Simulation summary

When tetragonal Al2Au2Sc [P4/nmm] is calculated with r2SCAN meta-GGA, the R(450 nm) is 51 %, the R(550 nm) is 50 %, the R(633 nm) is 50 % and the R(650 nm) is 50 %.